Computed values

an N vacancy near the interface of SiO2 on the polar faces of Al0.25Ga0.75N (5.8 Å into the Al0.25Ga0.75N from interface 2, the N face, (000-1), of Al0.25Ga0.75N against SiO2, at a site bonded to 2 Al + 2 Ga) was studied in HSE06 hybrid DFT (remark: one site in one model; includes a wider rearrangement of the stack; this method missed its lab check), where its vertical level above valence band of Al0.25Ga0.75N (charge +1 to 0) equals 4.08 eV, its relaxation energy after the vertical transition (charge +1 to 0) equals 0.74 eV, its vertical level above valence band of Al0.25Ga0.75N (charge 0 to +1) equals 2.47 eV, its relaxation energy after the vertical transition (charge 0 to +1) equals 0.87 eV and its mass-weighted displacement ΔQ between the charge states (+1/0) equals 3.2 amu^½ Å.